Computed values

formula, space group, system, theory, remark, result
theta-alumina, No. 12, "neutral vacant oxygen site (Va(O)) (site 3 of 3), in the oxygen-rich limit, using a cell of 30 atoms", PBE+D3(BJ), doubtful: it includes the strain energy of another functional's geometry, defect formation energy 6.83 eV
Ga4Te2SeS, -, sheet, HSE06+D3(BJ), -, calculated band gap 2.30 eV
LuGaO₃, No. 12, -, MACE-MPA-0 (machine-learned potential), without LO-TO splitting, top optical phonon 675 cm-1
Bi₄PO₄Cl(010) surface, No. 12, 7.8 Å slab, GGA-PBE, -, electron affinity 3.47 eV
GaVTe4, P2/m, "neutral Te vacancy (next to 2 Ga and 1 V), 24-atom cell, from the pure elements", PBE+D3(BJ), -, defect formation energy 1.11 eV
CsTlI₂(10-10) surface, No. 164, 18.0 Å slab, GGA-PBEsol, -, ionization energy 5.57 eV
Cu3Au-type AuAg₃, -, -, r²SCAN, -, density of states within about 0.4 eV of the Fermi level 0.255 states/eV per atom
strontium sulfite(010) surface, No. 11, 13.1 Å slab, GGA-PBEsol, -, calculated smallest direct gap 3.839 eV
CdP₂SnS₆, No. 148, "free-standing 2D crystal, 3-layer slab", DFT-LDA, doubtful, electron affinity 4.27 eV
Ba₂SrTi₃O₉, No. 164, -, rigid-ion Morse (force field), -, bulk modulus 164 GPa
antimony telluride, No. 166, "free-standing 2D crystal, 3-layer slab", HSE, -, ionization energy 4.70 eV
Y₅Pb₃, No. 193, "neutral vacant lead site (Va(Pb)), in the lead-rich limit, using a cell of 32 atoms", DFT-LDA, doubtful: it includes the strain energy of another functional's geometry, defect formation energy 3.79 eV